DFT-HSE06 predicts that In4AlP4As [R3m] has a calculated energy band gap of 1.36 eV.
MACE-MPA-0 (machine-learned potential) gives Cu1 La2 Ni1 Si4 [Amm2] ((001) in-plane biaxial strain of -2.4%) a mean atomic volume of 17.9 Å³/atom.
r²SCAN+rVV10 gives L11 PtCu [R-3m] ((10-10) in-plane biaxial strain of +0.8%) a density of states N(E) averaged over approximately EF ± 0.2 eV of 0.392 states/eV per atom and a mean magnitude of the group velocity on the Fermi surface of 7.993 10⁵ m/s.
DFT-r2SCAN gives O3 Ti1 Zn1 [R-3] (R-3-ordered, unlike-pair fraction 38%) an E_form of -2.66 eV/atom.